Calculated properties

Compound	Space group	System	Method	Remark	Result
NbMoSSe3	#156	-	r2SCAN+D3(BJ)	-	near-Fermi-level density of states (DOS, window half-width ≈ 0.2 eV) 0.448 states/eV per atom
La3AsS2	#71	-	HSEsol	-	Debye characteristic temperature from elastic data 318.9 K
BaCu2O2	#141	+4.5% shear, axes [001] and [100]	PBEsol	doubtful	mean high-frequency relative permittivity 6.286; polarization-averaged long-wavelength refractive index 2.507
Li2HgSiS3Te	#8	-	r²SCAN	without LO-TO splitting	ω_max(Γ) 515 cm⁻¹